Computed values

Q: What does r²SCAN+U give for Cl₆CoTl₃ (space group P2₁/c)?
A: The V/N is 27.2 Å³/atom.

Task: estimate the r²SCAN+rVV10 result for K2Be(CO3)2 (space group C2/c).
Answer: V/N 13.6 Å³/atom

Task: estimate the r²SCAN result for HfK₂Sb₂ (space group Ibam).
Answer: V/N 40.0 Å³/atom

Q: What does r²SCAN give for potassium fluoroformate (KCO₂F) (space group I4₁cd)?
A: The V/N is 15.2 Å³/atom.